DFT results

A surface Ru atom (bonded to 9 Ru, and to O of the adsorbate; 1.2 Å below the adsorbate-free surface's top heavy atom) beside intact adsorbed iPrOH on O(2×2)/Ru(0001) surface with hcp-site O at 1/4 ML coverage (adsorbed at an areal density of 0.99/nm²) was studied in r2SCAN on r2SCAN+rVV10 geometries, where its ground-state QTAIM charge of Ru equals 0.16 e and its atoms-in-molecules (AIM) charge on Ru with the core vacancy present and its charge counted equals -0.14 e.